DFT results

vanadium nickel boride V₃NiB₅ (No. 63)
functional: DFT-r2SCAN
bulk modulus K: 284 GPa

Hf₆Os₅Hg intermetallic (No. 123)
functional: DFT-PBEsol
bulk modulus K: 206 GPa

scandium magnesium nitride Sc₂Mg₆N (No. 162)
functional: DFT-r2SCAN
bulk modulus K: 54 GPa

Na₃Li₂₉Cu₁₀Al₂₂ intermetallic (No. 217)
functional: DFT-r2SCAN
bulk modulus K: 52 GPa

cubic GeTe
functional: r2SCAN+rVV10
bulk modulus K: 54 GPa
observed: GeTe (R3m): bulk modulus = 49.9 GPa

ScTiSbO6 (P312)
functional: DFT-r2SCAN
bulk modulus K: 180 GPa

Ag₂Sn₂Ge₃P₆ (No. 121)
functional: r2SCAN+rVV10
bulk modulus K: 59 GPa

2H-TaTe2 (P63/mmc)
functional: r2SCAN+rVV10
bulk modulus K: 35 GPa